DFT results

PBEsol gives Cu on the Rh site (Cu$_\text{Rh}$) (site 2 of 2) in VRh$_{6}$Al (P4/mmm, tetragonal) (1 in 24) a density of states within about 0.4 eV of the Fermi level of 0.825 states/eV per atom.